Computed values

SiH2Cl2 + HN(CH3)2 → SiH2ClN(CH3)2 + HCl (gas-phase protonolysis) was studied in r2SCAN-D4//ωB97X-D3(BJ) (remark: the same calculation in ωB97M-V missed its lab check on activation energies; the saddle lies below the separated products), where its activation enthalpy ΔH‡ at 298 K for the singlet pathway from isolated reactants equals -9.1 kJ/mol.

The gold-boron pair (AuSi–BSi) in diamond cubic silicon (charge 0, spin 1, about C1 symmetry, nucleus: Au with 1 B at 2.27 Å and 3 Si at 2.47 to 2.49 Å, part of the defect, 2.27 Å from the atom with the most spin) was studied in r2SCAN on HSE06 geometries (remark: the ground state is unsure), where its local spin population from Voronoi analysis equals 0.297 electrons.

The coherent (111) twin boundary in ruthenium metal (Ru) [#225] (under 3% compressive strain along the plane's normal, counting the work against that constant stress) was studied in PBEsol on r2SCAN geometries (remark: not checked against measurements), where its planar fault energy equals -341 mJ/m².

the gas-phase ion-pair formation e⁻ + TaPhF4 → TaPhF3⁺ + F⁻ + e⁻ was studied in r2SCAN-D4//ωB97X-D3(BJ) (remark: not checked against measurements), where its E_th (thermochemical, 0 K) equals 9.34 eV.